First-principles data

Compound; Method; Pt d-orbital contribution to N(EF) [per eV per Pt atom]
C15 PrPt₂; DFT-r2SCAN; 0.15